First-principles data

- clean W(110) surface, reaction Hf(NMe2)4 → C8H23HfN4* + H* (by C-H scission; Hf(NMe2)4 = tetrakis(dimethylamido)hafnium) at a full inhibitor layer of (diethylamino)trimethylsilane (bound by SiMe3(NEt2) → SiC7H18N* + ½ H2; 2.0 per nm²), 1.48 nm² cell, gas at 10 Pa: transition-state theory on optB88-vdW//r2SCAN+rVV10 (remark: not checked against measurements; an unconfirmed saddle; the inhibitors move aside, over an unknown barrier; with estimated vibrations) log10(k_−1/s⁻¹) for the reverse step at 250 °C 6.5, log10 of the reaction probability per surface collision at 250 °C -14.0